Computed values

* gaseous NbF5(PMe3)⁻, doublet, anion of: pentafluoro(trimethylphosphine)niobium: ωB97X-D3(BJ) maximum Hirshfeld spin population on a single F atom 0.06, PMe3 Hirshfeld spin population 0.06
* ZnO (zinc(II) oxide), Ag_Zn-Na_Zn complex, charge 0, spin 1, about Cs symmetry, nucleus: Zn with 4 O at 1.95 to 1.96 Å, 3.35 Å from the atom with the most spin, mean of 2 alike: PBEsol on HSE06 geometries (remark: the isotropic part lacks core polarization) ⁶⁷Zn isotropic hyperfine interaction A_iso -4.56 MHz, ⁶⁷Zn anisotropic hyperfine constant b (A∥ = a + 2b) -0.76 MHz